formula  space group  case  method  result
Rb2ZrCl6  No. 87  -  HSE  bulk modulus B 8 GPa
Sr2Ca6Ir  No. 225  point defect Cu_Ir, 1-in-4 replacement  r2SCAN+SOC  DOS near EF (about ±0.4 eV) 0.900 states/eV per atom
ZnCdSi2As4  No. 82  -  DFT-LDA  electron band mass 0.07 mₑ
Li2SnF6(001)  No. 136  slab thickness = 18.4 Å  r²SCAN  calculated band gap 6.2 eV
MgGa2GeO6  C2/c  (110) surface, 12.9 Å film  SevenNet-l3i5+D3(BJ) (machine-learned potential)  E_surf 1.1 J m⁻²
RhNi2Al3  No. 123  -  HSE  DOS near EF (about ±0.4 eV) 0.264 states/eV per atom
Na3LiTi4Ir4Sn4  No. 215  -  GGA-PBEsol  ΔHf -0.4 eV per atom
HfIr5Al4(110)  No. 123  slab thickness = 4.2 Å  HSE  calculated band gap 0.0 eV